DFT results

* 4H-CSi, substitutional nitrogen on the carbon site paired with a vacancy on the silicon sublattice, 4H polytype, charge 0, spin 3/2, on the hexagonal site of C and the quasi-cubic site of Si, about Cs symmetry, nucleus: C with 4 Si at 1.87 to 1.90 Å, 2.9 Å from the atom with the most spin, mean of 2 alike: r2SCAN on HSE06 geometries (remark: a state with opposed spins is lower; not HSE06's ground state; in a test radical the isotropic part was over 25% off the all-electron value) ¹³C isotropic hyperfine parameter a_iso 7.77 MHz, dipolar ¹³C hyperfine coupling constant T (A∥ = a_iso + 2T) 2.00 MHz